Calculated properties

With r2SCAN-D4 on a saddle from the learned potential OrbMol-v2, we obtain for RuO$_4$ + H$_2$S → RuO$_3$(OH)(SH) (addition, gas phase) (remark: not checked against measurements; DFT didn't confirm this saddle) an electronic energy of the singlet transition state relative to the separated reactants of 90.6 kJ mol⁻¹.